First-principles data

intermediate in the aqueous cleavage of the In-O bond of In(OH)2(H2O)-OSn(OH)3 (a cluster model of an oxide of In, Ga, Zn or Sn, such as IGZO or ITO) by F⁻, 3 further explicit waters, etchant at 1 mol/L, a path on which the metal first binds the new group; at this point: with the bond whole and a new group other than water on the metal
functional: ωB97M-V/SMD//B3LYP-D4
bond order (Wiberg) of the new In–F linkage: 0.42